When the reaction Ni(iPr-amd)2* → Ni(CH3CH(CH3)NC(CH3)NC(CH3)CH3)(iPr-amd)* + H* on Al/Ni-terminated NiAl(110) precovered with 0.6 iPr-amd per nm² (1.64 nm² cell, iPr-amd: N,N'-diisopropylacetamidinate) is calculated with harmonic transition-state theory on RPBE//rev-vdW-DF2 (remark: may be too fast, as any rise to the separated fragments isn't counted), the log10 of the reaction probability per collision from the gas (300 °C, if the layer doesn't block it) is -27.6.

We ran rev-vdW-DF2 with HSE06 band edges on Ru on C's site in 3C-SiC (F-43m) (with the pure elements as reservoirs) (remark: not converged with the cell's size; not checked against measurements) and found that its formation energy with Fermi level in mid gap is 4.99 eV and its most stable charge with Fermi level in mid gap is 0.00 e.

When a technetium-on-hafnium substitution in m-HfO₂ (in its lowest form at each charge) is calculated with HSE (remark: the supercell may bias an open shell's anisotropy; not checked against measurements), the lowest principal value of the elastic dipole (positive if it expands the crystal) (charge -1, Fermi level at the valence band top) is -5.2 eV, the middle principal value of the elastic dipole (positive if it expands the crystal) (charge -1, Fermi level at the valence band top) is 0.3 eV and the highest principal value of the elastic dipole (positive if it expands the crystal) (charge -1, Fermi level at the valence band top) is 5.1 eV.

When interstitial carbon paired with interstitial carbon in Si (charge -1, C2h symmetry, atom: the defect's C with the longer distance to its nearest Si, with 3 Si as neighbours) is calculated with r²SCAN, the single-atom (Einstein) wavenumber (stiffest axis, with all other atoms held) is 1011 cm-1, the single-atom (Einstein) wavenumber (middle axis, with all other atoms held) is 614 cm-1 and the single-atom (Einstein) wavenumber (softest axis, with all other atoms held) is 298 cm-1.

We ran LAK on r2SCAN geometries on a Zn atom (bonded to 4 O; 2.14 Å from the defect) at an O vacancy (charge 0; the missing O was bonded to 2 In and 2 Zn; nearest metals In at 1.7 Å, Zn at 1.9 Å, In at 2.1 Å, Zn at 2.1 Å and Ga at 3.4 Å) in a-InGaZnO₄ (low density, 5.24 g/cc) (remark: such values missed their lab check; a learned potential made the glass) and found that its quadrupole coupling C_Q of ⁶⁷Zn is 35.0 MHz.

When an O atom (bonded to 2 In, 1 Ga and 1 Zn; 3.84 Å from the defect) at interstitial H (charge +1; as a hydroxyl; nearest metals Zn at 2.5 Å, Zn at 2.5 Å, Zn at 2.5 Å, In at 2.6 Å and Zn at 3.1 Å) in a-In–Ga–Zn–O with cation ratio In:Ga:Zn = 1:3:6 is calculated with HSE06 on r2SCAN geometries (remark: such values missed their lab check; a learned potential made the glass), the quadrupole coupling C_Q of ¹⁷O is 2.51 MHz.

We ran r2SCAN+rVV10//rev-vdW-DF2 on Ta(NH)F* isomerization to Ta(HF)N* on ε-TaN(101̄1) (N termination) (remark: this method puts whole depositions too far uphill) and found that its reaction energy (each species adsorbed separately) is 3.23 eV.

When OsF₄⁻ formation by gas-phase elimination of atomic F from OsF₅⁻ is calculated with ωB97M-V//ωB97X-D3(BJ) (remark: not checked against measurements), the dissociation energy at 0 K is 3.17 eV.

We ran r2SCAN on r2SCAN+rVV10 geometries on intact adsorbed LaCp3 on α-cristobalite SiO₂(101) surface with 4.9 single silanol groups per nm² (coverage 0.61 per nm²) and found that its shift of the vacuum level by the adsorbate (relative to the adsorbate-free surface) is 0.01 eV.

We ran r2SCAN+rVV10 on a free-standing (110) film of 8 cation layers cut from cubic (Fm-3m) ZrO2 (with 2 H2O taken up on each face per 36 Å² cell) (remark: not checked against measurements; the film left that phase as it relaxed, and what it became depends on the search) and found that its mean cation Bader charge in cation layer 1 (counted from the surface, mean of both faces) is 2.66 e, its mean cation Bader charge in cation layer 2 (counted from the surface, mean of both faces) is 2.68 e, its mean cation Bader charge in cation layer 3 (counted from the surface, mean of both faces) is 2.68 e and its mean cation Bader charge in cation layer 4 (counted from the surface, mean of both faces) is 2.68 e.

When a tungsten-on-niobium substitution in ferroelectric LiNbO₃ is calculated with DD-RSH-CAM (remark: the carriers may be the host's own; a charge may not be stable), the lowest stable charge is -2 e.

We ran r²SCAN on amorphous indium gallium tin oxide (In:Ga:Sn = 4:1:1 in atomic ratio) with interstitial hydrogen (155-atom sample no. 1) (remark: a learned potential made the glass; not checked against measurements; the RPA puts such levels lower in energy; the trap may ionise in a larger cell) and found that its transition level below conduction band (+1/-1, between each charge's most stable site) is -0.94 eV.

When an isolated pair of neutral P and Ag atoms (lowest electronic state found, spin-unrestricted) is calculated with scalar-relativistic r2SCAN, the expectation value of S² (0.25 Å apart) is 2.01, the expectation value of S² (0.3 Å apart) is 2.01, the expectation value of S² (0.35 Å apart) is 0.00, the expectation value of S² (0.4 Å apart) is 0.00, the expectation value of S² (0.45 Å apart) is 0.00 and the expectation value of S² (0.5 Å apart) is 0.00.

When the HfCl₂⁺ + Cl + 2e⁻ channel in electron ionization of gaseous HfCl₃ is calculated with r2SCAN-D4//ωB97X-D3(BJ) (remark: not checked against measurements), the thermochemical threshold energy at 0 K is 12.76 eV.

We ran HSE06 on r2SCAN geometries on an In atom (bonded to 4 O; to 5 O without the defect; 3.68 Å from the defect) at interstitial H (charge +1; as a hydroxyl; nearest metals Ga at 2.5 Å, In at 2.7 Å, Zn at 2.7 Å, In at 2.9 Å and Ga at 2.9 Å) in a-In–Ga–Zn–O with cation ratio In:Ga:Zn = 1:2:1 (remark: such values missed their lab check, which had only other elements; a learned potential made the glass) and found that its quadrupole coupling C_Q of ¹¹⁵In is 195 MHz.

When an arsenic-on-aluminum substitution in AlN is calculated with HSE (remark: a charge may not be stable; a further charge may be stable), the lowest stable charge is -4 e.

We ran HSE06 on r2SCAN geometries on an In atom (bonded to 6 O; to 5 O without the defect; 2.63 Å from the defect) at an O vacancy holding two H (charge +2; as one H on metal and a hydroxyl; the missing O was bonded to 2 Ga and 1 Zn; nearest metals Ga at 1.8 Å, Zn at 1.9 Å, Ga at 2.0 Å, Ga at 3.2 Å and Ga at 3.4 Å) in a-In–Ga–Zn–O with cation ratio In:Ga:Zn = 1:1:4 (remark: such values missed their lab check, which had only other elements; a learned potential made the glass; the sign means little, as η is near 1) and found that its quadrupole coupling C_Q of ¹¹⁵In is -170 MHz.

When interstitial H in amorphous In-Ga-Zn oxide (In:Ga:Zn = 2:1:2) (mean over sites) is calculated with HSE06 (relaxed in HSE06) (remark: a learned potential made the glass; probably too shallow; leaves out levels buried in the valence band, so may be too shallow), the filled Kohn-Sham level of H relative to the conduction band minimum (charge -1) is -1.86 eV.

When Al(C₂H₅)Cl adsorbed on the Al/Rh termination of RhAl(110) is calculated with rev-vdW-DF2, the Al-Cl bond length within the adsorbate is 2.31 Å.

We ran HSE on a zirconium-on-cadmium substitution in wurtzite CdS and found that its zero phonon line (hole capture at charge +1) is 1.87 eV, its relaxation energy (hole capture at charge +1) is 0.39 eV, its mean phonon energy (hole capture at charge +1) is 36 meV, its lower bound on the Huang Rhys factor (hole capture at charge +1) is 11.0, its classical barrier to nonradiative capture (hole capture at charge +1) is 1.40 eV and its emission peak if radiative (hole capture at charge +1) is 1.48 eV.

When a Ti atom (bonded to 4 N) of gaseous tetrakis(ethylmethylamido)titanium (Ti(NEtMe)4) (isolated molecule) is calculated with r2SCAN+rVV10, the shortest bond length Ti-N is 1.91 Å and the longest bond length Ti-N is 1.92 Å.

When gaseous AuMe(CO) (name: carbonyl(methyl)gold) is calculated with ωB97X-D3(BJ), the Hirshfeld charge on the Au atom is 0.21 e, the Hirshfeld charge on the methyl ligand is -0.26 e and the Hirshfeld charge on the carbonyl ligand is 0.04 e.

We ran r2SCAN+rVV10 on 5-atom Ta nanocluster on ML h-BN (lowest heaped or upright form) and found that its shortest Ta-Ta distance within the cluster is 2.53 Å, its shortest distance to a surface N atom is 2.27 Å, its net Bader charge on the cluster is 1.15 e, its net Hirshfeld spin moment on the cluster is 1.1 μB and its adhesion energy against the free cluster frozen in this shape (positive if bound) is 2.64 eV.

We ran RPBE//r2SCAN+rVV10 on the etch step *AlCl + *OH + HCl(g) → *AlCl-Cl + H2O(g) (HCl turning OH into H2O) on chlorinated α-Al2O3(0001), with 5.1 terminal Cl and 5.1 bridging OH per nm² (1.37 nm² cell) (remark: not checked against measurements; includes a rearrangement after desorption) and found that its overall barrier (largest rise from any state to a later one, desorption included) is 1.77 eV.